Computed values

harmonic transition-state theory on rev-vdW-DF2 run on reaction Ru(EtCp)* → Ru* + (EtCp)* on Ru(10-11) (remark: this method missed its lab check on barriers; an earlier saddle may be higher; only an estimate, as no saddle converged) finished: lg(k_fwd/s⁻¹) at 200 °C = 0.7, lg(k_fwd/s⁻¹) at 300 °C = 2.8, lg(k_fwd/s⁻¹) at 400 °C = 4.3, log10 of the reverse reaction rate per site in s⁻¹ at unit coverages and 300 °C = 1.7
harmonic transition-state theory on rev-vdW-DF2 run on elementary step *RhCl(PF3)2 + *AlH3 → *Rh(PF3)2 + *AlH3Cl on the Rh(111) surface (remark: this method missed its lab check on barriers) finished: base-10 logarithm of the per-site forward rate constant in s⁻¹ at 200 °C and unit coverages = 9.1, base-10 logarithm of the per-site forward rate constant in s⁻¹ at 300 °C and unit coverages = 9.7, base-10 logarithm of the per-site forward rate constant in s⁻¹ at 400 °C and unit coverages = 10.1, log10 of the reverse reaction rate per site in s⁻¹ at unit coverages and 300 °C = 3.0
harmonic transition-state theory on RPBE//rev-vdW-DF2 run on MoO2(CH3)I* + H* → MoO2I* + CH4* on Mo(321) (remark: only an estimate, as no saddle converged) finished: base-10 logarithm of the per-site forward rate constant in s⁻¹ at 200 °C and unit coverages = -1.8, base-10 logarithm of the per-site forward rate constant in s⁻¹ at 300 °C and unit coverages = 0.9, base-10 logarithm of the per-site forward rate constant in s⁻¹ at 400 °C and unit coverages = 2.8, log10 of the reverse reaction rate per site in s⁻¹ at unit coverages and 300 °C = 3.9